Computed values

## NaAgZn2In2S6 [Pm]
MVS results
calculated band gap Eg: 1.56 eV